Computed values

| crystal | symmetry | system | method | remark | result |
|---|---|---|---|---|---|
| Ta2C | No. 164 | point defect Bi_C | optB86b-vdW on r2SCAN geometries | not checked against measurements | dissolution energy of Bi with bulk Bi and diamond as reference states 10.76 eV |
| amorphous Ru50Ti50 with one added In atom | - | starting positions at the largest voids, after relaxation, mean over sites | r²SCAN | not checked against measurements; a learned potential made the glass | heat of solution relative to bulk In 0.15 eV |
| CoSi | No. 198 | I bound to the Co vacancy, 6 Co and 7 Si around I, one Si hop giving V_Si + Si_Co, vacancy E_f included, I uptake from HI with H2 evolution, removed Co relative to its elemental phase | r2SCAN+rVV10 on rescaled r2SCAN geometries | not checked against measurements | heat of solution without zero-point correction 9.84 eV; zero-point-corrected dissolution energy (zero-point term from r²SCAN) 9.87 eV |
| TaN | No. 187 | point defect Mn_Ta, chemical potentials bounded by the elemental phases or spontaneous vacancy formation, competing compounds not considered | optB86b-vdW on r2SCAN geometries | not checked against measurements | defect formation energy of dissolved Mn, Ta-rich chemical potentials, bulk Mn reference 2.21 eV; defect formation energy of dissolved Mn, N-rich chemical potentials, bulk Mn reference -0.46 eV |
| TaB2 | No. 191 | point defect Ti_Ta | optB86b-vdW on r2SCAN geometries | not checked against measurements | heat of solution of titanium (references: bulk Ti and bulk Ta) -1.65 eV |
| Nb2N | No. 162 | point defect Cr_Nb | PBEsol on r2SCAN geometries | not checked against measurements | heat of solution of chromium (references: bulk Cr and bulk Nb) 1.55 eV |
| NbSi2 | No. 180 | point defect Ru_Si | RPBE on r2SCAN geometries | not checked against measurements | heat of solution of ruthenium (references: bulk Ru and bulk Si) 1.75 eV |
| Au | No. 225 | N bound to a monovacancy, N coordination: 3 Au, incl. E_f(vacancy), N source: NH3, H2 released | PBEsol on rescaled r2SCAN geometries | not checked against measurements | heat of solution without zero-point correction 5.24 eV; zero-point-corrected dissolution energy (zero-point term from r²SCAN) 4.81 eV |
| extra Be atom in porous organosilicate dielectric (SiCOH) with 2 CH3 : 3 Si | - | charge q = +1, E_F − E_VBM = E_g/2, mean of the per-cell minimum-energy sites | HSE06 on r2SCAN geometries | not checked against measurements; the glass is a bond-switching model | solution energy with a gas-phase Be atom as reference -2.00 eV |
| MoP | No. 187 | point defect W_i | RPBE on r2SCAN geometries | not checked against measurements; it pushes an atom of Mo off its site | dissolution energy of W, referenced to bulk W 7.66 eV |
| NiSi2 | No. 225 | point defect Au_Ni, chemical potentials bounded by the elemental phases or spontaneous vacancy formation, competing compounds not considered | RPBE on r2SCAN geometries | not checked against measurements | defect formation energy of dissolved Au, Ni-rich chemical potentials, bulk Au reference 2.39 eV; defect formation energy of dissolved Au, Si-rich chemical potentials, bulk Au reference 1.45 eV |
| WN | Pm-3m | Mg on W's site | optB86b-vdW on r2SCAN geometries | not checked against measurements | heat of solution of magnesium (references: bulk Mg and bulk W) 1.19 eV |
| TiSi2 | No. 63 | point defect Hf_Si, lowest of the nonequivalent sites, elemental-reference or zero-vacancy-energy bounds for the rich limits, equilibrium with other compounds disregarded | RPBE on r2SCAN geometries | not checked against measurements | defect formation energy of dissolved Hf, Ti-rich chemical potentials, bulk Hf reference 0.29 eV; defect formation energy of dissolved Hf, Si-rich chemical potentials, bulk Hf reference 0.97 eV |
| NiSi | No. 62 | point defect Sb_i | RPBE on r2SCAN geometries | not checked against measurements; it pushes an atom of Si off its site | dissolution energy of Sb, referenced to bulk Sb 4.44 eV |
| an extra Zr atom in amorphous Ni50Ta50 | - | relaxed from the largest voids, mean over sites | r²SCAN | not checked against measurements; a learned potential made the glass | heat of solution relative to bulk Zr 0.71 eV; E_sol(TS) of the lowest-barrier hop, ref. bulk Zr 2.42 eV |
| silicon-rich amorphous SiN:H containing 13 at.% hydrogen (modeled as Si52N56H16) | - | one HF molecule, lowest-energy interstitial site of one cell, centre 2.06 Å from the nearest pristine host atom, shortest contact with the host H···N 1.54 Å | rev-vdW-DF2 on r2SCAN+rVV10 geometries | not checked against measurements; the glass is a bond-switching model; for the intact gas, which may also react with the glass | solution energy (relative to the free gas, negative if bound) -0.26 eV |
| interstitial Ir in amorphous BN with sp²-hybridized bonding | - | charge q = +2, E_F − E_VBM = E_g/2, mean of the per-cell minimum-energy sites | r2SCAN+rVV10 on r2SCAN geometries | not checked against measurements; the glass is a bond-switching model; the glass settled further in some cells; an electronic state is unsure | heat of solution relative to bulk Ir 4.15 eV; solution energy with a gas-phase Ir atom as reference -3.42 eV |
| TaC | Fm-3m | interstitial Mg | r²SCAN | not checked against measurements | dissolution energy of Mg, referenced to bulk Mg 9.72 eV |
| Ti3SiC2 | No. 194 | O bound to the Si vacancy, O neighboring 3 Ti, incl. Si vacancy formation, μ_O from H2O with H2 as product, μ_Si from pure Si | r²SCAN | not checked against measurements | heat of solution without zero-point correction 0.45 eV; ZPE-corrected solution energy 0.23 eV |
| amorphous Al2O3 with one added Ta atom | - | charge q = +1, E_F − E_VBM = E_g/2, mean of the per-cell minimum-energy sites | HSE06 on r2SCAN geometries | not checked against measurements; a learned potential made the glass | solution energy with a gas-phase Ta atom as reference -4.85 eV |
| TiSi | Pnma | Ag on Ti's site | RPBE on r2SCAN geometries | not checked against measurements | heat of solution of silver (references: bulk Ag and bulk Ti) 3.25 eV |
| amorphous Ti38B25N37 with one added Y atom | - | starting positions at the largest voids, after relaxation, mean over sites | RPBE on r2SCAN geometries | not checked against measurements; a learned potential made the glass | heat of solution relative to bulk Y -0.90 eV |
| NbAl3 | I4/mmm | Ca on Al's site, the lowest of the inequivalent sites | PBEsol on r2SCAN geometries | not checked against measurements | heat of solution of calcium (references: bulk Ca and bulk Al) 2.34 eV |
| added tungsten atom in amorphous SiOₓ at x = 1.5 | - | charge q = +2, E_F − E_VBM = E_g/2, mean of the per-cell minimum-energy sites | HSE06 on r2SCAN geometries | not checked against measurements; the glass is a bond-switching model; the glass settled further in some cells | solution energy with a gas-phase W atom as reference -0.63 eV |